DFT results

According to ωB97M-V//ωB97X-D3(BJ), the gas-phase dissociation SeCl(NEtMe)⁺ → Se(NEtMe)⁺ + Cl (remark: not checked against measurements; the ion is at best metastable) has a reaction energy for dissociation at 0 K of 2.14 eV.

At the ωB97M-V//ωB97X-D3(BJ) level, the gas-phase dissociation InCl2(OH2)⁻ → InCl(OH2)⁻ (as loosely held pieces) + Cl (remark: not checked against measurements) shows a reaction energy for dissociation at 0 K of 4.82 eV.

According to ωB97M-V//ωB97X-D3(BJ), the unimolecular decomposition of the free C6HF5 cation to H + C6F5⁺ (parent molecule: pentafluorobenzene) (remark: not checked against measurements; a ground state's spin is unsure; spin-contaminated) has a reaction energy for dissociation at 0 K of 5.32 eV.

At the ωB97M-V//ωB97X-D3(BJ) level, the gas-phase dissociation GeF4(thf)⁻ (in loosely held pieces) → GeF4⁻ + THF (thf: tetrahydrofuran) (remark: not checked against measurements) shows a reaction energy for dissociation at 0 K of 0.37 eV.

According to ωB97M-V//ωB97X-D3(BJ), the Cl⁻ + ICl dissociation channel of isolated ICl2⁻ (remark: not checked against measurements) has a reaction energy for dissociation at 0 K of 1.72 eV.

According to ωB97M-V//ωB97X-D3(BJ), the unimolecular decomposition of the free CF3I cation to F + CF2I⁺ (remark: not checked against measurements) has a reaction energy for dissociation at 0 K of 3.05 eV.

According to ωB97M-V//ωB97X-D3(BJ), the gas-phase dissociation FeCp(NH2)⁺ → FeCp⁺ + NH2 (remark: not checked against measurements; a structure keeps a stray imaginary mode) has a reaction energy for dissociation at 0 K of 2.76 eV.

At the ωB97M-V//ωB97X-D3(BJ) level, the gas-phase dissociation RuMeF⁻ → RuF⁻ + CH3 (remark: not checked against measurements; a structure keeps a stray imaginary mode) shows a reaction energy for dissociation at 0 K of 3.07 eV.

At the ωB97M-V//ωB97X-D3(BJ) level, the gas-phase dissociation WO2(OH)(OtBu)⁻ → WO2(OtBu)⁻ + OH (remark: not checked against measurements) shows a reaction energy for dissociation at 0 K of 4.03 eV.

According to ωB97M-V//ωB97X-D3(BJ), the N + Cl⁺ dissociation channel of gas-phase NCl⁺ (remark: not checked against measurements) has a reaction energy for dissociation at 0 K of 5.01 eV.

At the ωB97M-V//ωB97X-D3(BJ) level, the unimolecular decomposition of the free ZrF2Cl cation to F + ZrFCl⁺ (remark: not checked against measurements) shows a reaction energy for dissociation at 0 K of 6.14 eV.

At the ωB97M-V//ωB97X-D3(BJ) level, the gas-phase dissociation dmbd⁺ → CH3C(CH2)CCH2 + CH3⁺ (parent molecule: 2,3-dimethyl-1,3-butadiene) (remark: not checked against measurements) shows a reaction energy for dissociation at 0 K of 5.19 eV.

At the ωB97M-V//ωB97X-D3(BJ) level, the gas-phase dissociation RuCpMe(CO)2⁺ → RuCpMe(CO)⁺ + CO (remark: not checked against measurements) shows a reaction energy for dissociation at 0 K of 1.46 eV.

At the ωB97M-V//ωB97X-D3(BJ) level, the gas-phase dissociation ZnCl(acac)⁻ → Zn(acac) + Cl⁻ (acac: acetylacetonato) (remark: not checked against measurements) shows a reaction energy for dissociation at 0 K of 1.60 eV.

According to ωB97M-V//ωB97X-D3(BJ), the gas-phase dissociation GeMe(OMe)⁺ → Ge(OMe)⁺ + CH3 (remark: not checked against measurements) has a reaction energy for dissociation at 0 K of 0.97 eV.

At the ωB97M-V//ωB97X-D3(BJ) level, the gas-phase dissociation MoCp(OH)⁺ → MoCp⁺ + OH (remark: not checked against measurements) shows a reaction energy for dissociation at 0 K of 4.90 eV.

According to ωB97M-V//ωB97X-D3(BJ), the gas-phase dissociation SiBr(NMe2)2⁻ → SiBr(NMe2)⁻ + NMe2 (remark: not checked against measurements) has a reaction energy for dissociation at 0 K of 3.38 eV.

At the ωB97M-V//ωB97X-D3(BJ) level, the MgCl + NH2⁺ product channel in the gas-phase dissociation of MgCl(NH2)⁺ (remark: not checked against measurements) shows a reaction energy for dissociation at 0 K of 5.75 eV.

At the ωB97M-V//ωB97X-D3(BJ) level, the unimolecular decomposition of the free BOI cation to I + BO⁺ (remark: not checked against measurements) shows a reaction energy for dissociation at 0 K of 5.67 eV.

According to ωB97M-V//ωB97X-D3(BJ), the gas-phase dissociation Te(vinyl)2⁺ → Te(vinyl)⁺ + C2H3 (remark: not checked against measurements) has a reaction energy for dissociation at 0 K of 3.23 eV.

At the ωB97M-V//ωB97X-D3(BJ) level, the gas-phase dissociation ZnEt(NEt2)⁺ → ZnEt + NEt2⁺ (rearranged) (remark: not checked against measurements) shows a reaction energy for dissociation at 0 K of 0.98 eV.

At the ωB97M-V//ωB97X-D3(BJ) level, the gas-phase dissociation SeH⁻ → Se + H⁻ (remark: not checked against measurements) shows a reaction energy for dissociation at 0 K of 4.51 eV.

At the ωB97M-V//ωB97X-D3(BJ) level, loss of F⁺ from gas-phase WF3Cl⁺ leaving neutral WF2Cl (remark: not checked against measurements) shows a reaction energy for dissociation at 0 K of 13.99 eV.

At the ωB97M-V//ωB97X-D3(BJ) level, the gas-phase dissociation SbH2(NEtMe)⁺ → SbH2⁺ + NEtMe (remark: not checked against measurements; the ion is at best metastable) shows a reaction energy for dissociation at 0 K of 3.12 eV.